Computed values

θ-Al2O3 (space group C2/m), Va(O)–Ga(Al) complex, charge -1, spin 1/2, on the Al site with 4 O at a mean 1.77 Å and the O site with 3 Al at a mean 1.79 Å, about C1 symmetry, nucleus: O with 4 Al at 1.79 to 2.03 Å, 2.03 Å from the atom with the most spin
functional: HSE06
local p-channel spin population (PAW-sphere projection): 0.024 electrons